Cu2IrO3 [C2/m, no. 12] / r²SCAN / density 8.64 g/cm³ / energy above competing phases 120 meV/atom / cohesive energy 4.54 eV/atom / states at Fermi level 0.31 per eV per atom
Y2UO6 [P-3m1, no. 164] / r²SCAN+D4 / energy of formation -3.77 eV/atom
In2Ga4O9 [C2/m, no. 12] / r²SCAN / calculated band gap 2.49 eV
SrBeBiH [P3m1, no. 156] / GGA-PBEsol / refractive index by PBEsol's electronic permittivity 3.41 / lowest phonon that joins the band edges 7.6 meV
SrMg2Ag2 [I4/mmm, no. 139] / r²SCAN / density 4.70 g/cm³ / energy above competing phases 9 meV/atom / cohesive energy 2.41 eV/atom / states at Fermi level 0.55 per eV per atom
YSeCl [Pmmn, no. 59] / r²SCAN+rVV10 / density-of-states mass of the electrons 2.93 mₑ / electron mass in the lightest direction 1.03 mₑ / electron mass in the heaviest direction 1.51 mₑ / electrons' distance to the next band at their edge 0.10 eV / density-of-states mass of the holes 1.49 mₑ / hole mass in the lightest direction 0.39 mₑ
Li2SiS3 [Cmc21] / r²SCAN / energy of formation -1.21 eV/atom
TlPt2S3 [R-3m, no. 166] / r²SCAN+rVV10 / energy of formation -0.52 eV/atom
Cs2KBiCl6 [R-3, no. 148] / r²SCAN, of the electrons alone / birefringence 0.001 / refractive index 1.673
Tl2GeF6 [R3, no. 146] / r²SCAN (remark: without LO-TO splitting) / top optical phonon 606 cm-1
KBa3Ge4 [Pmm2, no. 25] / r²SCAN / density 4.69 g/cm³ / energy above competing phases 25 meV/atom / cohesive energy 3.40 eV/atom / states at Fermi level 0.37 per eV per atom
RbNaSn2F6 [R-3, no. 148] / HSE / calculated band gap 4.02 eV